Calculated properties

| Formula | Symmetry | System | Functional | Remark | Result |
|---|---|---|---|---|---|
| Cu2Ga2TeS3 | C2, No. 5 | - | LDA | - | theoretical band gap 0.7 eV |
| Ge2STe | Pmc21 | - | HISS | - | theoretical smallest direct gap 1.255 eV; hole mass (harmonic mean over directions) 0.566 m_e |
| Ag2CdGeSe3Te | Cm, No. 8 | - | r2SCAN | - | energy of formation -0.3 eV per atom |
| Sr2CuCrO3S | P4/nmm, No. 129 | Ni on the Cu site, dopant: Ni, 25% | r2SCAN+rVV10 | - | net spin moment of the cell 13 μB; largest spin moment on one atom 2.433 μB |
| NbMoCr2C2 | P4mm | (110) surface, 6.5 Å film | PBEsol | - | surface energy 2.1 J/m² |
| BaSiTe3 (010) surface | P-1, No. 2 | thickness t = 7.7 Å | PBEsol+D3(BJ) | - | electron affinity 3.7 eV |
| BaScAs (barium scandium arsenide) | P4/nmm, No. 129 | (101) surface, thickness t = 4.0 Å | optB88-vdW | - | density of states within about 0.2 eV of the Fermi level 1.612 states/eV per atom |
| Ru4Ni | Immm | - | LDA | doubtful: it includes the strain energy of another functional's geometry | energy of formation 0.1 eV per atom |
| Hf3Ti2N5 | I4/mmm | (001) surface, 11.0 Å film | PBEsol+DMFT | - | largest lasting moment of a d shell in the paramagnet 0.190 μB; largest instantaneous moment of a d shell 1.477 μB; mass enhancement of the quasiparticles 1.197 |
| HfTi3N4Se2 | Cm | - | PBEsol | - | volume 13 Å³ per atom |
| Ti8Mo4Ni3Rh intermetallic | Pm-3m, No. 221 | - | PET-OMat-S (machine-learned potential) | - | transverse speed of sound in a polycrystal 3.090 km/s; elastic Debye temperature 420.3 K |
| SrBi2O4 | C2/m | Br substituting for O (site 3 of 4), 1 in 16 | r2SCAN+D3(BJ)-ATM | - | substitution energy 2.5 eV |
| AuPSe4 | P-1, No. 2 | As on the P site, substitution level 1/6 | HSE06+D3(BJ) | - | substitution energy 0.6 eV |
| K4ZnBi2 intermetallic | C222_1, No. 20 | As on the Bi site, substitution level 1/8 | PET-MAD-S 1.6 (machine-learned potential) | - | substitution energy -0.3 eV |
| HfTiZrNi4Si4 | Imm2, No. 44 | - | r2SCAN+rVV10 | - | energy of formation -0.9 eV per atom |
| YInI6 (yttrium indium iodide) | C2, No. 5 | nanosheet, 3 monolayers | HSE06+D3 | - | cleavage energy 0.1 J/m² |
| In2Ga5P7 (indium gallium phosphide) | Cm, No. 8 | Si on the Ga site (site 1 of 5), substitution level 1/10 | r2SCAN | - | lattice constant a 13.02 Å; lattice constant b 3.981 Å; lattice constant c 11.73 Å; mean distance from the doped site to its 4 nearest neighbours 2.290 Å; change in volume per atom -0.476 % |
| YPdAs2 | P4/nmm | - | BLYP | - | density of states within about 0.2 eV of the Fermi level 0.722 states/eV per atom |
| Ta2WMn intermetallic | P4/mmm, No. 123 | (110) surface, thickness t = 4.4 Å | PBEsol | - | density of states within about 0.2 eV of the Fermi level 1.380 states/eV per atom; spin polarisation near the Fermi level -17.84 %; largest spin moment on one atom 1.392 μB |
| Au4InSn5 | C2/m | - | r2SCAN | - | density of states within about 0.4 eV of the Fermi level 0.367 states/eV per atom |
| YZr3N4 (yttrium zirconium nitride) | Pm-3m, No. 221 | neutral C interstitial, supercell size: 32 atoms | optB88-vdW | - | density of states within about 0.4 eV of the Fermi level 0.262 states/eV per atom |
| Ba2ThCu2S5 (barium thorium copper sulfide) | C2/m, No. 12 | (010) surface, thickness t = 8.1 Å | PBEsol | - | ionization potential 4.0 eV |
| Sr2NiO3Cl | - | film with its surfaces parallel to the (100) planes, thickness of about 8 Å, with substitution of the outermost Ni by V | PBEsol | - | mean distance to the nearest neighbour 2.201 Å; height between the outermost atoms 6.999 Å; distance from a replaced site to the nearest atom of the rest of the film 1.711 Å |
| Ni4Cu3Al intermetallic | Pmm2, No. 25 | neutral Ni-on-Cu antisite (site 2 of 3), supercell size: 32 atoms | r2SCAN | - | mean outward shift of the defect site's first shell of neighbours -0.011 Å; largest shift of a host atom 0.044 Å |